Computed values

Compound & Space group & Case & Theory & Result \\
\hline
MoPt$_{2}$ & Immm, No. 71 & biaxially strained by -1% in the (010) plane & DFT-LDA & electronic density of states near the Fermi level (within about 0.2 eV) 0.611 states/eV per atom; average Fermi velocity 5.429 10⁵ m/s \\
Pd$_{7}$PbP$_{2}$ & I4/mmm, No. 139 & - & GGA-PBEsol & cell volume per atom 15.5 A^3/atom \\
Tl2CdTe2 & P21/m & - & r²SCAN & average distance from the Tl site to its first coordination shell 3.553 Å \\
Y$_{2}$GaAlN$_{4}$ & C2/m, No. 12 & uniaxial strain ∥ [010]: -1% & GGA-PBEsol & average electron effective mass 0.35 m0 \\